Task: estimate the r²SCAN ΔSCF on r²SCAN+rVV10 geometries result for a surface Ti atom (bonded to 5 N, and to Si of the adsorbate; level with the adsorbate-free surface's top heavy atom) beside reacted SiH2Cl2 (split into ClH2Si (on Ti) and Cl (on Ti)) on bare TiN(100) (coverage 0.86 per nm²) (remark: its lab check passed, but had no case like this; other products may be lower).
Answer: Ti 2p3/2 BE shift from the substrate signal 0.08 eV, Ti 2p3/2 XPS shift due to initial-state effects, measured from the substrate's own peak 0.03 eV and final-state (screening) contribution to the Ti 2p3/2 binding energy shift from the substrate line 0.05 eV

Task: estimate the RPBE ΔSCF on r²SCAN+rVV10 geometries result for a surface Ti atom (bonded to 8 Si, and to Cl and Hf of the adsorbate; level with the adsorbate-free surface's top heavy atom; one of 2 alike) beside intact adsorbed HfCl4 on pristine (001) facet of C54-type TiSi2 (surface coverage 0.64 nm⁻²) (remark: its lab check passed, but had no case like this; the thin slab distorts; the surface is metastable, as it has a lower form; partly dissociated, with a bond stretched by over 18%).
Answer: Ti 2p3/2 BE shift from the substrate signal 0.55 eV